First-principles data

| compound | symmetry | system | theory | remark | substitutional energy [eV] |
|---|---|---|---|---|---|
| orthorhombic SrO2 (strontium peroxide) | Cmcm, no. 63 | yttrium at the strontium position (Y_Sr), 1 in 12 | r2SCAN meta-GGA | - | -1.93 |
| niobium gallium carbide MAX phase | P63/mmc, no. 194 | cadmium at the gallium position (Cd_Ga), 1 in 8 | TM | doubtful: it includes the strain energy of another functional's geometry | 1.17 |
| tetragonal BaCaMg | I4mm, no. 107 | copper at the magnesium position (Cu_Mg), 1 in 9 | BEEF-vdW | doubtful: it includes the strain energy of another functional's geometry | 0.15 |
| monoclinic Zn6S3Se2Te | Cm, no. 8 | chlorine at the sulfur position (Cl_S) (site 2 of 3), 1 in 9 | MACE-MPA-0+D3(BJ) (machine-learned potential) | - | 0.25 |
| rhombohedral InSbSnS | R3m, no. 160 | magnesium at the indium position (Mg_In), 1 in 8 | DFT (PBEsol) | doubtful | -0.31 |
| delafossite YCuO2 | R-3m, no. 166 | lutetium at the yttrium position (Lu_Y), 1 in 7 | HSE06 hybrid DFT | doubtful: it includes the strain energy of another functional's geometry | 0.23 |
| tetragonal Sr2CaInN | P4/mmm, no. 123 | zirconium at the strontium position (Zr_Sr), 1 in 16 | r²SCAN+SOC | doubtful: it includes the strain energy of another functional's geometry | -1.47 |
| tetragonal WGe2 (tungsten digermanide) | I4/mmm, no. 139 | copper at the germanium position (Cu_Ge), 1 in 18 | DFT-LDA | doubtful: it includes the strain energy of another functional's geometry | 0.67 |
| beta-MoGe2 | I4/mmm | Na substituting for Ge, 1 in 18 | r2SCAN meta-GGA | - | 1.90 |
| rhombohedral molybdenum diboride | - | gallium at the molybdenum position (Ga_Mo), 1 in 8 | DFT (PBEsol) | - | 3.34 |
| tetragonal La2Ir3PdAl4 | P-4m2, no. 115 | cadmium at the palladium position (Cd_Pd), 1 in 4 | r2SCAN meta-GGA | - | 2.04 |
| cubic YRhPdIn | F-43m, no. 216 | gold at the rhodium position (Au_Rh), 1 in 8 | r2SCAN meta-GGA | - | 0.03 |